Computed values

When the (100) facet of Ca₆GaAl (No. 139) (film thickness 13.1 Å) is calculated with DFT (PBEsol), the calculated band gap is 0.0 eV.
When Sr₄Mg₂Bi₃P (No. 8) is calculated with PET-OMat-S (machine-learned potential), the G_Hill is 18.99 GPa, the Hill-averaged Young's modulus is 47.33 GPa, the highest zone-center phonon frequency of the computed cell is 241.6 cm^-1, the Sr₂MgBi₂–Sr₂MgP₂ mixing energy (Cmc21 endmembers as reference) is 19.34 meV/atom, the Poisson's ratio νH in the Hill approximation is 0.246 and the vL (polycrystal) is 3.321 km s⁻¹.
When Pd₈Cu₂In (No. 12) is calculated with HSEsol, the calculated band gap is 0.0 eV.
We ran HSE06+D3 on a two-dimensional structure of InSbSe₃ (No. 156) (3-layer slab) (remark: doubtful) and found that its E_vac − E_VBM is 4.7 eV.
When a neutral Te vacancy (site 1 of 4) in Cd₃ZnTe₄ (No. 26) (relative to the pure elements, supercell of 32 atoms) is calculated with r2SCAN+SOC (remark: doubtful: it includes the strain energy of another functional's geometry), the formation energy is 2.8 eV.
We ran rVV10 on Nb₂MoVS₈ (No. 187) and found that its near-Fermi-level density of states (DOS, window half-width ≈ 0.4 eV) is 0.479 states/eV per atom, its degree of spin polarisation around EF is -8.33 %, its G_Hill is 25.33 GPa, its Hill-averaged Young's modulus is 65.44 GPa, its stiffness matrix element C11 is 172.6 GPa and its stiffness matrix element C12 is 56.90 GPa.
When Ta₃Os (No. 123) is calculated with DFT (PBEsol), the average volume per atom is 17 Å³ per atom.
When a neutral In vacancy (site 4 of 7) in In7As3Sb4 (Cm) (42-atom cell) is calculated with CAM-B3LYP (remark: doubtful), the cell spin magnetic moment is 0.500 Bohr magnetons and the maximum site-projected spin moment is 0.113 Bohr magnetons.
We ran DFT (PBEsol) on Y₂TeS (No. 160) and found that its frequency of the lowest Γ-point optical mode (negative values denote imaginary frequencies) is 127.8 cm^-1.
When neutral Mg on the Ru site in Ca₂MgRuO₆ (No. 12) (supercell of 40 atoms) is calculated with HSE06 hybrid DFT (remark: doubtful: the average over energy may be far from the value at the Fermi level itself, and can even change the other way), the near-Fermi-level density of states (DOS, window half-width ≈ 0.4 eV) is 0.078 states/eV per atom and the degree of spin polarisation around EF is 95.85 %.
We ran r2SCAN+SOC on the (101̄0) facet of CaCuIn (No. 189) (film thickness 6.4 Å) (remark: doubtful) and found that its near-Fermi-level density of states (DOS, window half-width ≈ 0.2 eV) is 0.463 states/eV per atom.
We ran r2SCAN meta-GGA on Rh at the Co position (6-fold site) in YCo₄Al (No. 187) (1 out of 24) and found that its substitution energy is -0.5 eV.